1. rhombohedral perovskite lanthanum aluminum oxide, Hf–H complex (Hf_Al–H_i), q = 0, point group C1: r2SCAN H-Hf bond distance at the defect site 1.889 Å, net spin magnetic moment 0 Bohr magnetons